Q: What does PBEsol give for BaAl<sub>2</sub>NbO<sub>6</sub> (R32) (remark: doubtful)?
A: The average nearest-neighbor distance at the 3-coordinate Nb site is 2.013 Å.